Calculations on the reaction Zr* + SiBr4(g) → [1 Si in Zr's place]* + ZrBr4(g) at a top Zr atom (originally bonded to 6 O) on bare monoclinic ZrO2(-111) (1.33 nm² cell) with rev-vdW-DF2//r2SCAN+rVV10 (remark: not checked against measurements) yield a reaction energy of the conversion of 0.65 eV. Calculations on the reaction Al* + WF6(g) → [1 W in Al's place, with 3 F adsorbed]* + AlF3(g) at a top Al atom (originally bonded to 3 O) on bare amorphous Al2O3 (1.11 nm² cell) with r2SCAN+rVV10 (remark: not checked against measurements; one patch of a glass that a learned potential made) yield a reaction energy of the conversion of -2.95 eV. With rev-vdW-DF2//r2SCAN+rVV10, we obtain for the reaction Mg* + AlCl3(g) → [1 Al in Mg's place, with 1 Cl adsorbed]* + MgCl2(g) at a top Mg atom (originally bonded to 5 O) on bare MgO(100) (1.41 nm² cell) (remark: not checked against measurements) a reaction energy of the conversion of -0.59 eV. With HSE06-D3(BJ)//r2SCAN+rVV10, we obtain for the reaction Ti* + NbF5(g) → [1 Nb in Ti's place, with 1 F adsorbed]* + TiF4(g) at a top Ti atom (originally bonded to 5 O) on pristine rutile TiO2(110) (periodic surface cell, 1.15 nm² in area) (remark: not checked against measurements; sensitive to the slab's thickness) a reaction energy of the conversion of -1.04 eV. Calculations on the reaction Hf* + TiCl4(g) → [1 Ti in Hf's place]* + HfCl4(g) at a top Hf atom (originally bonded to 5 O) on bare amorphous HfO2 (1.19 nm² cell) with HSE06-D3(BJ)//r2SCAN+rVV10 (remark: not checked against measurements; one patch of a glass that a learned potential made) yield a reaction energy of the conversion of 0.32 eV. With rev-vdW-DF2//r2SCAN+rVV10, we obtain for the reaction Zn* + BBr3(g) → [1 B in Zn's place, with 1 Br adsorbed]* + ZnBr2(g) at a top Zn atom (originally bonded to 3 O) on clean (10-10) facet of wurtzite-structure ZnO (periodic surface cell, 1.34 nm² in area) (remark: not checked against measurements) a reaction energy of the conversion of -3.80 eV.